Calculated properties

ordered PbS0.4Se0.4Te0.2 (Amm2, #38) by GGA-PBEsol → ΔE relative to the I4mm ordered structure (60% unlike pairs) 0.002 meV atom⁻¹